First-principles data

La4PdSe3 in P2/c, #13 by r2SCAN+rVV10 → minimum La–Pd interatomic distance 2.97 angstrom, minimum La–Se interatomic distance 3.02 angstrom
Cs3U2Ge2O11 in P21/c by r2SCAN+U → minimum Ge–O interatomic distance 1.74 angstrom, minimum U–O interatomic distance 1.84 angstrom, minimum Cs–O interatomic distance 2.91 angstrom
ScZrRuAl in P4mm, #99 by r²SCAN → minimum Sc–Ru interatomic distance 2.78 angstrom, minimum Zr–Ru interatomic distance 2.81 angstrom, minimum Sc–Al interatomic distance 2.93 angstrom
C18H24N10O12Zn in P-1, #2 by r2SCAN+rVV10 → nearest-neighbour C–C distance 1.38 angstrom, minimum Zn–O interatomic distance 2.04 angstrom
Ba3In2(AsO4)4 in P21/c, #14 by r²SCAN → minimum As–O interatomic distance 1.67 angstrom, minimum In–O interatomic distance 2.15 angstrom, minimum Ba–O interatomic distance 2.61 angstrom
LaCu9Si4 in I4/mcm by r²SCAN → minimum Cu–Si interatomic distance 2.40 angstrom, nearest-neighbour Cu–Cu distance 2.43 angstrom, minimum La–Cu interatomic distance 3.29 angstrom
Be4B in P4/nmm, #129 by r²SCAN → minimum Be–B interatomic distance 1.93 angstrom, nearest-neighbour Be–Be distance 2.08 angstrom
CoHF3 in P21/c by r2SCAN+U+rVV10 → minimum H–F interatomic distance 1.00 angstrom, minimum Co–F interatomic distance 2.01 angstrom
YAgGa3 in I4mm, #107 by r²SCAN → minimum Ag–Ga interatomic distance 2.48 angstrom, minimum Y–Ga interatomic distance 3.08 angstrom
Cs2KAmCl6 in Fm-3m, #225 by r2SCAN+rVV10 → minimum Am–Cl interatomic distance 2.68 angstrom, minimum K–Cl interatomic distance 2.92 angstrom, minimum Cs–Cl interatomic distance 3.96 angstrom
In2BiAs in P-4m2 by r2SCAN+rVV10 → minimum In–As interatomic distance 2.69 angstrom, minimum In–Bi interatomic distance 2.86 angstrom
K14Ba2O9 in P-3 by r²SCAN → minimum Ba–O interatomic distance 2.53 angstrom, minimum K–O interatomic distance 2.65 angstrom
Y6AgIn3 in P21/m by r²SCAN → minimum Y–Ag interatomic distance 2.94 angstrom, minimum Y–In interatomic distance 3.07 angstrom
ThRhAs in P63mc by r²SCAN → minimum Rh–As interatomic distance 2.51 angstrom, minimum Th–Rh interatomic distance 3.03 angstrom
Fe14IrGe in Cmmm, #65 by r²SCAN → nearest-neighbour Fe–Fe distance 2.45 angstrom, minimum Fe–Ge interatomic distance 2.51 angstrom, minimum Fe–Ir interatomic distance 2.51 angstrom
Ba4Mn3TiO12 in R-3m by r2SCAN+U → minimum Mn–O interatomic distance 1.89 angstrom, minimum Ti–O interatomic distance 1.99 angstrom, minimum Ba–O interatomic distance 2.81 angstrom